boron nitride [P6$_3$mc, No. 186], IDB*-type inversion domain boundary on the (10-10) plane, with a periodicity of 31 Å by HSE06 on r²SCAN geometries (remark: not checked against measurements) => calculated bandgap narrowing 0.009 eV, VBM shift relative to the perfect crystal 0.005 eV, conduction band offset relative to the perfect crystal (positive upward) -0.004 eV, calculated E$_g$ without the fault 6.521 eV
indium(III) nitride [P6$_3$mc, No. 186], (0001) extrinsic stacking fault, with a periodicity of 54 Å by r2SCAN meta-GGA (remark: not checked against measurements) => calculated bandgap narrowing 0.080 eV, VBM shift relative to the perfect crystal 0.064 eV, conduction band offset relative to the perfect crystal (positive upward) -0.016 eV
beryllia [P6$_3$mc, No. 186], IDB*-type inversion domain boundary on the (10-10) plane, with a periodicity of 30 Å by HSE06 on r²SCAN geometries (remark: not checked against measurements) => calculated bandgap narrowing 0.052 eV, VBM shift relative to the perfect crystal 0.047 eV, conduction band offset relative to the perfect crystal (positive upward) -0.005 eV, calculated E$_g$ without the fault 9.564 eV
indium(III) arsenide [F-43m, No. 216], coherent twin boundary with (111) as the twin plane, rotation twin, 3% compression along the plane normal, enthalpy at that constant normal stress, repeat distance 34 Å by HSE06 on r²SCAN geometries (remark: not checked against measurements; a shift away from the gap comes only from the repetition) => calculated bandgap narrowing -0.012 eV, VBM shift relative to the perfect crystal -0.003 eV, conduction band offset relative to the perfect crystal (positive upward) 0.009 eV
aluminum nitride [P6$_3$mc, No. 186], (0001) extrinsic stacking fault, with a periodicity of 52 Å by r2SCAN meta-GGA (remark: not checked against measurements) => calculated bandgap narrowing 0.795 eV, VBM shift relative to the perfect crystal 0.121 eV, conduction band offset relative to the perfect crystal (positive upward) -0.674 eV
C [Fd-3m], coherent twin boundary on (111), under 2% tensile biaxial strain in the plane, repeated every 35 Å by r2SCAN meta-GGA (remark: not checked against measurements; a shift away from the gap comes only from the repetition) => calculated bandgap narrowing -0.021 eV, VBM shift relative to the perfect crystal 0.018 eV, conduction band offset relative to the perfect crystal (positive upward) 0.039 eV
silicon [Fd-3m, No. 227], coherent twin boundary with (111) as the twin plane, with a periodicity of 34 Å by TASK on r²SCAN geometries (remark: not checked against measurements; a shift away from the gap comes only from the repetition) => calculated bandgap narrowing -0.019 eV, VBM shift relative to the perfect crystal 0.028 eV, conduction band offset relative to the perfect crystal (positive upward) 0.048 eV
zinc telluride [F-43m, No. 216], antiphase boundary with (110) as its boundary plane, after in-plane rigid-body translation from the ideal structure, 3% compressive strain normal to the plane, including work against the constant stress, fault spacing 30 Å by TASK on r²SCAN geometries (remark: not checked against measurements) => calculated bandgap narrowing 1.557 eV, VBM shift relative to the perfect crystal 0.641 eV, conduction band offset relative to the perfect crystal (positive upward) -0.916 eV